Calculated properties

formula & case & method & remark & result \\
\hline
rutile tin(IV) oxide & complex of a Ga dopant on a Sn site and an O monovacancy (Ga$_{\mathrm{Sn}}$–V$_{\mathrm{O}}$), charge +1, atom: Sn with 5 O at 1.97 to 2.04 Å, 2.3 Å from the defect & HSE06 ΔSCF on r²SCAN geometries & such values missed their lab check, which had only other elements & core-level Sn 3d binding-energy shift (relative to the perfect crystal) 0.93 eV \\
the gas-phase dissociation c-Si6H12⁺ → H11Si6⁺ (SMILES [SiH]1[SiH2][SiH2][SiH2][SiH2][SiH2]1) + H & parent molecule: cyclohexasilane & ωB97M-V//ωB97X-D3(BJ) & not checked against measurements & dissociation energy at 0 K 1.30 eV \\
single Co adatom at a type-A step edge (square microfacet) of Al(111) & - & transition-state theory on r²SCAN+rVV10 & this method missed its lab check on barriers; the adatom is metastable, as it's lower once it enters or rearranges the surface & rate per path of hopping along the step's foot (25 °C) 0.22 s⁻¹; rate per path of hopping along the step's foot (100 °C) 120 s⁻¹; rate per path of hopping along the step's foot (250 °C) 150000 s⁻¹; rate per path of hopping along the step's foot (400 °C) 8.2e+06 s⁻¹ \\
the aqueous equilibrium [Ru(H2O)6]³⁺ + C6H4O2²⁻ ⇌ [Ru(C6H4O2)(H2O)4]⁺ + 2 H2O & ligand, in any protonation state: catecholate & ωB97M-V/SMD//B3LYP-D4 with 12 explicit outer waters & this method missed its lab check; the method's mean absolute error on like measurements is 1.8 log units & log10 of the binding constant at 25 °C 22.8; standard Gibbs energy of reaction at 25 °C -130.4 kJ/mol \\